When the lanthanum-oxygen pair (La_{Al}–O_{i}) in α-alumina (R-3c, #167) (charge +1, spin 1/2, about C1 symmetry, nucleus: O with 4 Al at 1.82 to 1.99 Å, 2.96 Å from the atom with the most spin) is calculated with PBEsol on HSE06 geometries, the isotropic ¹⁷O hyperfine coupling a is -2.83 MHz, the axial ¹⁷O hyperfine coupling b (A∥ = a + 2b) is -2.62 MHz, the quadrupole coupling eQVzz/h of ¹⁷O is 2.46 MHz and the net spin on the atom (in its Voronoi cell) is 0.014 electrons.
We ran DD-PBE0 on HSE06 geometries on Zr on Hf's site next to interstitial N in monoclinic HfO2 (P21/c) (charge +2, spin 1/2, about C1 symmetry, nucleus: O with 1 N at 1.35 Å and 3 Hf at 2.21 to 2.43 Å, 1.35 Å from the atom with the most spin) and found that its isotropic ¹⁷O hyperfine coupling a is -16.0 MHz, its axial ¹⁷O hyperfine coupling b (A∥ = a + 2b) is -26.5 MHz, its quadrupole coupling eQVzz/h of ¹⁷O is -11.4 MHz and its net spin on the atom (in its Voronoi cell) is 0.139 electrons.